* Ti2MnFeIr2Al2 in P-4m2, no. 115: r²SCAN+rVV10 (remark: doubtful) E_f -0.74 eV atom⁻¹
* Mg3Pt2Ga4 in C2/m, no. 12: r2SCAN E_f -0.60 eV atom⁻¹
* Cd4HgZnS6 in P3m1: PBEsol E_f -0.58 eV atom⁻¹
* WTaSe4 in Cmm2: HSE06 (remark: doubtful: it includes the strain energy of another functional's geometry) E_f -0.76 eV atom⁻¹